DFT results

## Na5Fe3O8 [C2/m]
r2SCAN results
largest atomic moment: 3.82 μB
magnetisation: 0.00 T
lead of parallel spins over the best other order: -48 meV per magnetic atom